Calculated properties

1. Zr₅Sn₃ (P6₃/mcm): r2SCAN meta-GGA ε1 at 633 nm 2.3, imaginary part of the relative permittivity at 633 nm 22
2. Y₅ON₄ (Immm): r2SCAN meta-GGA ε1 at 633 nm 1.7, imaginary part of the relative permittivity at 633 nm 0.40
3. BaAg₂Zn (R-3m): r2SCAN meta-GGA ε1 at 633 nm -11, imaginary part of the relative permittivity at 633 nm 7.8
4. NbNi6Sb (Pmm2): r2SCAN meta-GGA ε1 at 633 nm 3.6, imaginary part of the relative permittivity at 633 nm 30
5. IrInGe (P4/nmm): r2SCAN meta-GGA ε1 at 633 nm -4.4, imaginary part of the relative permittivity at 633 nm 8.3
6. KBaBiPoO₆ (P2₁/m): r2SCAN meta-GGA ε1 at 633 nm 2.3, imaginary part of the relative permittivity at 633 nm 2.1
7. BaAu₄Ga₄ (P4₂/nmc): r2SCAN meta-GGA ε1 at 633 nm -10, imaginary part of the relative permittivity at 633 nm 20
8. Er3Ag3Ga8 (Immm): r2SCAN meta-GGA ε1 at 633 nm 2.4, imaginary part of the relative permittivity at 633 nm 34
9. RhIn4 (P4/mmm): r2SCAN meta-GGA ε1 at 633 nm -8.3, imaginary part of the relative permittivity at 633 nm 15
10. Pt₃Bi₂Se₂ (I2₁3): r2SCAN meta-GGA ε1 at 633 nm 3.3, imaginary part of the relative permittivity at 633 nm 18
11. SrMg₂Cu (Cmcm): r2SCAN meta-GGA ε1 at 633 nm -2.8, imaginary part of the relative permittivity at 633 nm 14
12. Ca₂Pd₆Sb (C2/m): r2SCAN meta-GGA ε1 at 633 nm -5.3, imaginary part of the relative permittivity at 633 nm 15
13. ScHf₅Ir₆ (Immm): r2SCAN meta-GGA ε1 at 633 nm 2.8, imaginary part of the relative permittivity at 633 nm 24
14. Mg6Pd2Ga (Immm): r2SCAN meta-GGA ε1 at 633 nm -21, imaginary part of the relative permittivity at 633 nm 15
15. BaPt2Al9 (I41/amd): r2SCAN meta-GGA ε1 at 633 nm -4.8, imaginary part of the relative permittivity at 633 nm 25
16. Y₃Ni₂Zn₉ (Immm): r2SCAN meta-GGA ε1 at 633 nm -8.9, imaginary part of the relative permittivity at 633 nm 15
17. VRh₂Pt (Amm2): r2SCAN meta-GGA ε1 at 633 nm 0.02, imaginary part of the relative permittivity at 633 nm 67
18. SrNiCuGa (R3m): r2SCAN meta-GGA ε1 at 633 nm -3.7, imaginary part of the relative permittivity at 633 nm 9.1
19. La3Sn4 (Cmcm): r2SCAN meta-GGA ε1 at 633 nm 3.5, imaginary part of the relative permittivity at 633 nm 21
20. Y₃ZnC₃ (Pmma): r2SCAN+rVV10 ε1 at 633 nm 0.75, imaginary part of the relative permittivity at 633 nm 9.3
21. cubic Laves phase NdMg₂: r2SCAN meta-GGA ε1 at 633 nm -5.2, imaginary part of the relative permittivity at 633 nm 12
22. BaCu₂As₂ (P4/nmm): r2SCAN meta-GGA ε1 at 633 nm 3.3, imaginary part of the relative permittivity at 633 nm 4.2
23. Y2NiIrAl (Imm2): r2SCAN meta-GGA ε1 at 633 nm -0.37, imaginary part of the relative permittivity at 633 nm 17
24. ordered Pt₂Sn₀.₅Si₀.₅ (R-3m): r2SCAN meta-GGA ε1 at 633 nm -9.3, imaginary part of the relative permittivity at 633 nm 22
25. Ag₂GaSnTe₄ (Fmm2): r2SCAN+rVV10 ε1 at 633 nm 7.4, imaginary part of the relative permittivity at 633 nm 3.7
26. Ru₂AlGe (Pmma): r2SCAN meta-GGA ε1 at 633 nm 6.3, imaginary part of the relative permittivity at 633 nm 6.3
27. Sc₃ZrZn₂ (P4/mmm): r2SCAN meta-GGA ε1 at 633 nm 0.91, imaginary part of the relative permittivity at 633 nm 17
28. Ru2AlP (Cmcm): r2SCAN meta-GGA ε1 at 633 nm 4.8, imaginary part of the relative permittivity at 633 nm 18
29. Pd8Pt2Ge (C2/m): r2SCAN meta-GGA ε1 at 633 nm -16, imaginary part of the relative permittivity at 633 nm 20
30. SrMg₁₀Zn₂ (Fmmm): r2SCAN meta-GGA ε1 at 633 nm -25, imaginary part of the relative permittivity at 633 nm 17
31. CaAgSn₂Te₄ (P2/m): r2SCAN+rVV10 ε1 at 633 nm 14, imaginary part of the relative permittivity at 633 nm 10
32. MgPd₂P (Pnma): r2SCAN meta-GGA ε1 at 633 nm 3.5, imaginary part of the relative permittivity at 633 nm 16